With DFT-PBEsol, we obtain for $\mathrm{Ti_{W}}$ in monoclinic MgWO$_{4}$ (sublattice concentration 1/8) a calculated widest gap in the density of states around E$_{F}$ of 3.087 eV and a calculated occupied-unoccupied gap of 0.163 eV. In experiments on undoped MgWO4 (wolframite, P2/c), the band gap is 4.06 eV (direct, optical absorption).